r2SCAN predicts that Sr2Zn3Al4Ge in P-4m2, No. 115 has a DOS at E_F of 0.28 per eV per atom.

r2SCAN predicts that CaZrIr2 in P4/mmm, No. 123 has a DOS at E_F of 0.31 per eV per atom.

r2SCAN gives FePdPtAu in P4mm, No. 99 a DOS at E_F of 0.46 per eV per atom.

r2SCAN predicts that La2Ru2Sn in C2/c, No. 15 has a DOS at E_F of 0.34 per eV per atom.

r2SCAN gives CrAl14 in P42/mnm a DOS at E_F of 0.41 per eV per atom.

r2SCAN predicts that Sr2BiPoO6 in P2_1/c, No. 14 has a DOS at E_F of 0.15 per eV per atom.

r2SCAN gives Ta4GaSi in P4/mcc, No. 124 a DOS at E_F of 0.54 per eV per atom.

r2SCAN gives Ti2NbSi in P4/mmm a DOS at E_F of 0.65 per eV per atom.